Calculated properties

vertical CH/hafnium diselenide heterostructure of monolayers by r2SCAN+rVV10 (remark: unreliable, as it has next to no gap) => binding energy 13.6 meV/Å², spacing 2.78 Å, interface dipole -0.223 eV
IGZO (11-20) [R3m] on a Bi2Te2Se (0001) [R-3m] substrate by r2SCAN+rVV10 with HSE06 band edges => valence offset (film less substrate) -1.22 eV, conduction offset (film less substrate) 1.47 eV
SrPt2Bi2 (#11) by r2SCAN+rVV10 => volume 25.2 Å³/atom
P21/c Pd7Se2(100) on Fdd2 PtF4(010) by r2SCAN+rVV10 (remark: this method failed a lab check: work of separation) => work of separation 1.48 J/m²
yttrium monosilicide/zinc selenide (001) Schottky junction by r2SCAN with HSE06 band edges (remark: this method failed a lab check: a barrier's change between two contacts on one III–V crystal; this method failed a lab check: a barrier's change between two nitrides or other such compounds on Si or Ge) => electron barrier 0.800 eV, hole barrier 1.49 eV
thorium oxytelluride (001) [P4/nmm]/hafnium triselenide (001) [P21/m] interface by r2SCAN+rVV10 => work of separation 0.261 J/m², shortest distance across 3.75 Å, interface dipole 0.120 eV
Cu2ZnSiTe4 (001) [I-42m]/aluminum antimonide (100) [F-43m] interface, fit 2 by r2SCAN+rVV10 => work of separation 1.21 J/m², shortest distance across 2.52 Å, interface dipole -1.03 eV
Cd0.8125Zn0.1875Se/Hg0.1875Zn0.125Cd0.25Mg0.4375S0.75Se0.25 on a (001) InP substrate by HSE06 + SOC => electron barrier from the first layer into the second 0.288 eV, hole barrier from the first layer into the second 0.501 eV, calculated first layer's gap 1.46 eV, calculated second layer's gap 2.25 eV
boron suboxide (10-11) [R-3m]/ruthenium diarsenide (010) [Pnnm] interface by r2SCAN+rVV10 => work of separation 2.75 J/m², shortest distance across 1.87 Å, interface dipole 0.947 eV
calcium orthogermanate (010) [Pnma]/HZO (10-2) [P21] [ferroelectric hafnia (210)] interface by r2SCAN+rVV10 => work of separation 2.28 J/m², shortest distance across 2.01 Å, interface dipole -0.889 eV
copper gallium diselenide (101) [I-42d] on a boron nitride (0001) [P63/mmc] substrate by r2SCAN+rVV10 with HSE06 band edges => valence offset (film less substrate) 1.30 eV, conduction offset (film less substrate) -2.85 eV
gallium nitride with an a-Al0.6Sr0.4O1.3 overlayer by r2SCAN with hybrid band edges (remark: a learned potential made the glass) => hole barrier 0.998 eV
Cd(0001) on YVO4(110) (zircon structure) by r2SCAN+rVV10 (remark: this method failed a lab check: a work of adhesion's change between two substrates) => work of separation 0.440 J/m², work of adhesion (at most twice the metal's surface energy) 0.443 J/m², contact angle 92.1 degrees
vertical gallium telluride/germanium monohydride heterostructure of monolayers by HSE06 with r2SCAN's spin-orbit shift => calculated lower sheet's gap 1.95 eV, calculated upper sheet's gap 2.11 eV
ThTiGe3 (#194) by r2SCAN meta-GGA => density 8.35 g/cm³, energy above competing phases -16 meV/atom, cohesive energy 5.14 eV/atom, states at Fermi level 0.53 per eV per atom
magnesium selenide (100) [Fm-3m] on a rubidium trisulfide (110) [Cmc21] substrate by r2SCAN+rVV10 with HSE06 band edges => valence offset (film less substrate) -0.104 eV, conduction offset (film less substrate) 0.0374 eV